| Formula | Symmetry | Theory | Result |
|---|---|---|---|
| SnTiS4 | P2/m | r2SCAN+rVV10 | field gradient Vzz (Ti) 1.51 ×10²¹ V/m²; field gradient's asymmetry (Ti) 0.74; quadrupole coupling size (Ti) 8.99 MHz; highest NQR line (Ti) 1.81 MHz; field gradient Vzz (Sn) 6.05 ×10²¹ V/m²; field gradient's asymmetry (Sn) 0.08 |
| Al4Pt3CoY2 | P-4m2 | r2SCAN | states at Fermi level with spin-orbit coupling 0.56 per eV per atom; cohesive energy with spin-orbit coupling 5.28 eV/atom |